Simulation summary

When the Mg_Cu + B_i defect complex in Cu (copper) [#225] (supercell size: 108 sites) is calculated with PBEsol on rescaled r2SCAN geometries (remark: not checked against measurements; the lone B has another site of nearly the same energy), the binding energy (of the most stable configuration found, positive if they attract) is 0.186 eV.
We ran PBEsol on rescaled r2SCAN geometries on the Mo-N pair (Mo on Al's site and interstitial N) in Al [Fm-3m] (108-site supercell) (remark: not checked against measurements; takes r2SCAN's k-mesh correction, which is too large for this functional; the interaction reaches far, so further shells and periodic images may matter; may not be converged with the k-mesh) and found that its binding energy (of the most stable configuration found, positive if they attract) is 0.153 eV.